- gaseous SbCl3(NHMe2)⁻, doublet, anion of: trichloro(dimethylamine)antimony: ωB97X-D3(BJ) maximum Hirshfeld spin population ρs(Cl) 0.06, Hirshfeld spin population on the dimethylamine ligand 0.04